{"formula": "amorphous InGaZnO4 (cooled at 3 K/ps)", "case": "In atom (bonded to 4 O; 2.58 Å from the defect) at interstitial H (charge -1; as a hydroxyl; nearest metals Ga at 2.5 Å, Zn at 2.5 Å, In at 2.6 Å, In at 2.6 Å and Zn at 3.3 Å)", "xc": "r²SCAN", "remark": "not checked against measurements; a learned potential made the glass; it may ionize in a larger cell; metals trap two of the electrons, and in HSE06 such forms are almost never as stable as charge +1; without the cell's charged background, about 0.2 eV higher per unit of positive charge; with the core hole its sign may differ", "In 1s binding energy shift in the initial-state approximation, relative to the In mean in the pristine film [eV]": -0.26, "initial-state indium 1s core-electron binding energy minus that of the same atom without the defect [eV]": -0.20}